Computed values

formula	symmetry	system	theory	remark	result
aqueous equilibrium [MoO(OH)3(H2O)] + NO3⁻ + H⁺ ⇌ [MoO(NO3)(OH)2(H2O)2]	-	ligand, in any protonation state: nitrate	ωB97M-V/C-PCM//B3LYP-D4 with no outer waters and a literature proton hydration energy	not checked against measurements, and ωB97M-V/SMD's mean absolute error on binding constants is 9.3 log units	log_10 K (25 °C) -1.3
third intermediate (INT3) in the aqueous cleavage of the Si-N bond of SiF₃-NHSi(CH₃)₃, a cluster model of SiCN, by the HF₂⁻ anion	-	3 further explicit waters, etchant at 1 mol/L, associative path; at this point: adduct	B3LYP-D4/C-PCM	-	Si-N bond distance (bond to the leaving group) 1.953 Å; silicon–oxygen distance in the new bond 1.845 Å; entering group–reaction centre–leaving group bond angle 89 deg
Al7BN8	Cm	Co on Al's site, an ordered alloy, on the 4b site with 4 N neighbours at a mean 1.90 Å	HSE06	-	shortest Co–N separation, defect charge +3 1.80 Å; displacement of Co from the lattice site in charge state +3 0.17 Å; shortest Co–N separation, defect charge +2 1.83 Å; displacement of Co from the lattice site in charge state +2 0.21 Å; shortest Co–N separation, defect charge 0 1.90 Å; displacement of Co from the lattice site in charge state 0 0.03 Å
amorphous SiO₂ with a surface OH density of 4.1 nm⁻²	-	band of the Si-O stretch of OH bonded to Mo and Si (one mode per cell) at the reacting site before the step O-H* + O-MoCl4* → (O)2MoCl3* + HCl (earlier: MoCl5 binds at O-H and loses Cl as HCl), 1.5 nm² cell	r²SCAN+rVV10	such values missed their lab check in r2SCAN+rVV10; one small patch, and a learned potential made the glass; less sure, as it couples to atoms that were held	harmonic vibrational frequency 833 cm⁻¹